Simulation summary

tetragonal Sr3Lu2O5Br2 (space group No. 139) was studied in HSE06, where its calculated VBM–CBM gap equals 4.8 eV.